First-principles data

Within r2SCAN-L, SrLaAgSn (F-43m, #216) is found to have a formation energy from the elements of -0.57 eV/atom.

Within TM, HfZrNi4 (F-43m, #216) is found to have a formation energy from the elements of -0.44 eV/atom.

SrZn2O3 (Immm, #71) was studied in RPA@r2SCAN, where its formation energy from the elements equals -2.14 eV/atom.

Within MACE-MPA-0 (machine-learned potential), Ti2As3S (P4mm, #99) is found to have a formation energy from the elements of -0.69 eV/atom.

TlAgTe (P-6m2, #187) was studied in RPA@r2SCAN, where its formation energy from the elements equals -0.22 eV/atom. In experiments on TlAgTe (Pnma), the formation enthalpy is -63.6 kJ/mol (298 K, EMF).

chalcopyrite zinc tin nitride was studied in DFT-r2SCAN, where its formation energy from the elements equals -0.08 eV/atom.

Within PET-OMAD-S (machine-learned potential), Ga4PAs3 (I-42m) is found to have a formation energy from the elements of -0.33 eV/atom.

Within DFT-r2SCAN, MgPt2In (Fm-3m) is found to have a formation energy from the elements of -0.72 eV/atom.

LaPdSi (P63/mmc, #194) was studied in N12, where its formation energy from the elements equals -0.95 eV/atom.

Zr4PtGe (I422, #97) was studied in OFR2, where its formation energy from the elements equals -0.73 eV/atom.

Within DFT-PBEsol, Na2YInO4 (P2/m, #10) is found to have a formation energy from the elements of -2.25 eV/atom.

CaF2 (calcium fluoride) (P42/mnm, #136) was studied in DFT-r2SCAN, where its formation energy from the elements equals -4.17 eV/atom. In the lab, CaF2 (fluorite, Fm-3m) shows a formation enthalpy of -1219.6 kJ/mol (298 K).

Within PET-OMAD-S (machine-learned potential), TiTe4 (P4/mcc, #124) is found to have a formation energy from the elements of -0.47 eV/atom.

WMoRh2 (Pmmm, #47) was studied in DFT-HSE06, where its formation energy from the elements equals -0.23 eV/atom.

Within rVV10, Mg4Zn3Ga (P4/mmm, #123) (remark: doubtful: it includes the strain energy of another functional's geometry) is found to have a formation energy from the elements of -0.09 eV/atom.

Within PET-OMat-S (machine-learned potential), Zn4SSe2Te (R3m, #160) is found to have a formation energy from the elements of -0.64 eV/atom.

Within DFT-r2SCAN, Co3AsTe4 (I-42m, #121) (remark: doubtful: the run may have ended in a false, metastable or unconverged electronic or spin state) is found to have a formation energy from the elements of 0.14 eV/atom.

Within DFT (LDA), Cd3MgSeTe3 (R3m, #160) is found to have a formation energy from the elements of -0.52 eV/atom.

Within SevenNet-l3i5 (machine-learned potential), Cs3AgTe (P63/m, #176) is found to have a formation energy from the elements of -0.66 eV/atom.

MgZn4Se4Te (Imm2) was studied in PET-MAD-S 1.6 (machine-learned potential), where its formation energy from the elements equals -0.90 eV/atom.

Hf5NbAu2 (P-4m2, #115) was studied in DFT-r2SCAN, where its formation energy from the elements equals -0.29 eV/atom.

GaAl4Sb5 (I-4m2, #119) was studied in SCAN (remark: doubtful: it includes the strain energy of another functional's geometry), where its formation energy from the elements equals -0.20 eV/atom.

CaMgGe3 (Pmn21) was studied in optB88-vdW (remark: doubtful: it includes the strain energy of another functional's geometry), where its formation energy from the elements equals -0.26 eV/atom.

Within DFT-r2SCAN, HfMoTi2S8 (P3m1, #156) (remark: doubtful: it includes the strain energy of another functional's geometry) is found to have a formation energy from the elements of -1.35 eV/atom.

HfZr3CN3 (Pmm2, #25) was studied in vdW-DF, where its formation energy from the elements equals -1.77 eV/atom.

Sn2GeSSe5 (P3m1) was studied in DFT (LDA) (remark: doubtful: it includes the strain energy of another functional's geometry), where its formation energy from the elements equals -0.26 eV/atom.

Within DFT-PBEsol, NaMnSb (P4/nmm) (remark: not the ground state) is found to have a formation energy from the elements of 0.09 eV/atom.

Within DFT-r2SCAN, Rb2Au6Se3S (Cm, #8) is found to have a formation energy from the elements of -0.51 eV/atom.

Within DFT-PBEsol, Ti2Ru3AgAl2 (P4/mmm, #123) is found to have a formation energy from the elements of -0.62 eV/atom.

Mg3Ni2Cu (Cmmm) was studied in DFT-r2SCAN, where its formation energy from the elements equals -0.07 eV/atom.

BiGaSO6 (P312, #149) was studied in DFT-r2SCAN, where its formation energy from the elements equals -1.30 eV/atom.

Within DFT-HSE06, Cu2Au7 (P-31m, #162) is found to have a formation energy from the elements of -0.03 eV/atom.